Simulation summary

When a Ga atom (bonded to 4 O; 3.91 Å from the defect) at an O vacancy holding one H (charge -1; as H on metal; the missing O was bonded to 3 Ga; nearest metals Ga at 1.7 Å, Ga at 1.7 Å, Ga at 2.0 Å, Ga at 3.3 Å and Ga at 3.3 Å) in amorphous Ga2O3 is calculated with LAK on r2SCAN geometries (remark: such values missed their lab check; a learned potential made the glass; metals trap two of the electrons; the sign means little, as η is near 1), the quadrupole interaction constant C_Q of the ⁷¹Ga nucleus is 14.2 MHz.